Simulation summary

At the r²SCAN level, Ba2Cu4USe6 (space group P21/c) shows an onset of opposite-spin states below the top of the valence band of 0.34 eV and an absolute difference between majority- and minority-spin CBM energies of 0.56 eV.
At the r²SCAN+rVV10 level, C18H18N4NiO6 (space group P-1) shows an onset of opposite-spin states below the top of the valence band of 0.19 eV and an absolute difference between majority- and minority-spin CBM energies of 0.01 eV.
At the r²SCAN+U level, KPuGeO5 (space group C2/c, no. 15) shows an onset of opposite-spin states below the top of the valence band of 0.67 eV and an absolute difference between majority- and minority-spin CBM energies of 0.82 eV.
At the r²SCAN+U level, Ba4CaCu2Fe4F28 (space group C2, no. 5) shows an onset of opposite-spin states below the top of the valence band of 0.76 eV and an absolute difference between majority- and minority-spin CBM energies of 0.11 eV.
At the r²SCAN+U level, Sr2V3O8 (space group C2/m) shows an onset of opposite-spin states below the top of the valence band of 1.60 eV and an absolute difference between majority- and minority-spin CBM energies of 0.68 eV.
According to r²SCAN+U, Rb2PuF7 (space group C2/c) has an onset of opposite-spin states below the top of the valence band of 0.37 eV and an absolute difference between majority- and minority-spin CBM energies of 0.97 eV.
According to r²SCAN, Cr2S3 (space group R-3c) has an onset of opposite-spin states below the top of the valence band of 0.34 eV and an absolute difference between majority- and minority-spin CBM energies of 0.33 eV.
At the r²SCAN+U level, NiWO(PO4)2 (space group Pnma, no. 62) shows an onset of opposite-spin states below the top of the valence band of 0.18 eV and an absolute difference between majority- and minority-spin CBM energies of 0.04 eV.
According to r²SCAN+U, K2InPuCl6 (space group P21/c, no. 14) has an onset of opposite-spin states below the top of the valence band of 0.36 eV and an absolute difference between majority- and minority-spin CBM energies of 1.64 eV.
According to r²SCAN+rVV10, C6H10Br2Cl2CuN8 (space group P21/c) has an onset of opposite-spin states below the top of the valence band of 0.44 eV and an absolute difference between majority- and minority-spin CBM energies of 2.09 eV.
According to r²SCAN+U, Zn2Y (BaZnFe6O11) has an onset of opposite-spin states below the top of the valence band of 0.50 eV and an absolute difference between majority- and minority-spin CBM energies of 0.43 eV.
At the r²SCAN+U level, Nb3V(PO4)6 (space group P1, no. 1) shows an onset of opposite-spin states below the top of the valence band of 1.93 eV and an absolute difference between majority- and minority-spin CBM energies of 0.03 eV.